Computed values

The point defect Cd_Al in Cr3Si-type AlNb3 (25% Cd doping) was studied in DFT (r2SCAN), where its DOS near E_F (about ±0.4 eV) equals 1.153 states/eV per atom.

Within r2SCAN+rVV10+SOC, Hf substituting for Zr in Zr2Ni2GeSb (Fdd2) (1 in 8) (remark: doubtful: it includes the strain energy of another functional's geometry) is found to have a ΔE_sub of 0.26 eV.

Within hybrid DFT (HSE06), the (100) BiZnTi surface (I4/mmm, #139) (d_slab = 12.5 Å) is found to have a DOS near E_F (about ±0.2 eV) of 0.469 states/eV per atom.

The point defect Hf_Ta in Rh6MnTa (P4/mmm, #123) (on 1 of 4 sublattice sites) was studied in DFT-PBEsol, where its ΔE_sub equals -0.34 eV.